Calculations on zincblende manganese(II) telluride (-0.75% biaxial strain parallel to (111)) with MACE-MPA-0 (machine-learned potential) yield a strain energy Es of 0.711 meV atom⁻¹ and an avg. in-plane stress (+ = tension) of -0.459 GPa.